{"formula": "LaFe2PN", "sg": "Cmcm", "case": "(100) surface, 3.7 Å film", "xc": "PBEsol+DMFT", "largest lasting moment of a d shell in the paramagnet [μB]": 0.725, "largest instantaneous moment of a d shell [μB]": 1.933, "mass enhancement of the quasiparticles": 1.749}
{"formula": "LaPd2Ga", "sg": "R-3m", "case": "(11-20) surface, 6.6 Å film", "xc": "GGA-PBEsol", "work function [eV]": 3.6}
{"formula": "In2Te", "sg": "C2/m", "case": "(010) surface, 10.9 Å slab", "xc": "GGA-PBEsol", "mean distance to the nearest neighbour [Å]": 2.976, "distance between the film's outermost nuclei [Å]": 8.899, "shortest distance between two atoms [Å]": 2.917}
{"formula": "FeAcNaH6", "sg": "P3m1", "case": "neutral actinium vacancy, 54-atom host supercell", "xc": "HSE", "calculated widest gap near the Fermi level [eV]": 2.418, "calculated gap between filled and empty levels [eV]": 2.418, "net spin moment of the cell [μB]": 3, "largest spin moment on one atom [μB]": 0.937}
{"formula": "Al3Ag2Sr", "sg": "P6/mmm", "case": "copper dopant on a silver site, substituted fraction x = 1/12", "xc": "r²SCAN+SOC", "remark": "doubtful: it includes the strain energy of another functional's geometry", "substitution energy [eV]": 0.0}
{"formula": "WNbTa4", "sg": "P4/mmm", "case": "(110) surface, 9.2 Å slab", "xc": "r²SCAN+SOC", "surface energy [J/m2]": 2.6}
{"formula": "ZnHg3MgTe5", "sg": "R3m", "case": "(11-20) surface, 6.8 Å slab", "xc": "HSE", "electron affinity [eV]": 3.7}
{"formula": "SnZr2HfO8", "sg": "P-42m", "xc": "HSE", "calculated band gap [eV]": 5.7}
{"formula": "Cu5AuPt2", "sg": "I4/mmm", "xc": "HSE", "density of states within about 0.4 eV of the Fermi level [states/eV per atom]": 0.240}
{"formula": "ScTiIr", "sg": "P-62m", "xc": "GGA-PBEsol", "elastic constant C33 [GPa]": 190.5, "elastic constant C44 [GPa]": 35.20, "Poisson's ratio (Hill average)": 0.395, "longitudinal speed of sound in a polycrystal [km/s]": 4.574, "transverse speed of sound in a polycrystal [km/s]": 1.902, "elastic Debye temperature [K]": 246.2}
{"formula": "orthorhombic CaTiO3", "sg": "Pnma", "case": "Ta substituting for Ti, 1 in 8", "xc": "r²SCAN", "substitution energy [eV]": 0.8}
{"formula": "ordered Hf0.8Ti0.2S2", "sg": "P-3m1", "case": "neutral sulfur vacancy (site 3 of 5), 45-atom supercell, elemental reference states", "xc": "MACE-MPA-0+D3(BJ) (machine-learned potential)", "formation energy [eV]": 3.6}